[rev-vdW-DF2] rhombohedral MgPb₃SnTe₅ (R3m): effective mass of electrons = 0.18 m_e
[GGA-PBEsol] cubic AsRb₃ (Fm3̄m): heat of formation = -0.23 eV atom⁻¹
[BEEF-vdW] trigonal Cd₄S₂SeTe (P3m1): cell volume per atom = 30.1 Å3/atom
[r²SCAN] triclinic STe (P1) (remark: doubtful: it relaxed to a cell whose proportions differ from the given one's by over 8%): theoretical band gap Eg = 1.23 eV
[HSE12s] orthorhombic Nb₂SSeTi₂ (Imma): D(E) averaged from about 0.4 eV below to about 0.4 eV above EF = 0.466 states/eV per atom
[SCAN0] tetragonal B₂CSe (I4̄2d), pressure: 5 GPa: theoretical direct band gap = 2.419 eV
[HSE12s] orthorhombic CN₃Ta₂V₂ (Pmm2) (remark: doubtful: the average over energy may be far from the value at the Fermi level itself, and can even change the other way): D(E) averaged from about 0.2 eV below to about 0.2 eV above EF = 0.265 states/eV per atom
[PET-OMat-S (machine-learned potential)] cubic Mg₄ScSr (F4̄3m), uniaxially strained by +0.8% along [110]: elastic strain energy = 0.222 meV atom⁻¹, uniaxial stress σ (positive in tension) = 0.312 GPa